Calculated properties

tetragonal HfGa2Al [I4/mmm, tetragonal], with the lattice vectors of TaGa2Al | r2SCAN | ρph(300 K) in the ab plane 9.741 uOhm cm | e-ph resistivity at room temperature (I ∥ c) 9.452 uOhm cm | λe-ph 0.237 | electron mean free path λ (300 K) 16.02 nm
hexagonal ordered ScTe0.5S0.5 [P63/mmc, hexagonal] | r2SCAN (remark: doubtful) | ρph(300 K) in the ab plane 30.35 uOhm cm | e-ph resistivity at room temperature (I ∥ c) 71.26 uOhm cm | λe-ph 0.111 | electron mean free path λ (300 K) 13.05 nm
Hf2CS MAX phase | r2SCAN | ρph(300 K) in the ab plane 11.75 uOhm cm | e-ph resistivity at room temperature (I ∥ c) 23.69 uOhm cm | λe-ph 0.154 | electron mean free path λ (300 K) 22.06 nm
tetragonal SrPtAs [I41md, tetragonal] | r2SCAN (remark: doubtful) | ρph(300 K) in the ab plane 40.79 uOhm cm | λe-ph 0.452
tetragonal LaZn3Si [I4mm, tetragonal], with the lattice vectors of LaZn3Al | PBEsol | ρph(300 K) in the ab plane 22.02 uOhm cm | e-ph resistivity at room temperature (I ∥ c) 27.41 uOhm cm | λe-ph 0.401 | electron mean free path λ (300 K) 7.940 nm
tetragonal Ta4BN [I-4m2, tetragonal] | r2SCAN | ρph(300 K) in the ab plane 96.30 uOhm cm | e-ph resistivity at room temperature (I ∥ c) 187.9 uOhm cm | λe-ph 1.153 | electron mean free path λ (300 K) 1.546 nm
rhombohedral V4C3 [R-3m, rhombohedral] | PBEsol | ρph(300 K) in the ab plane 24.44 uOhm cm | e-ph resistivity at room temperature (I ∥ c) 50.00 uOhm cm | λe-ph 0.292 | electron mean free path λ (300 K) 5.660 nm
tetragonal SrNiSn2Ge [I4mm, tetragonal] | r2SCAN | ρph(300 K) in the ab plane 22.90 uOhm cm | e-ph resistivity at room temperature (I ∥ c) 25.97 uOhm cm | λe-ph 0.316 | electron mean free path λ (300 K) 9.716 nm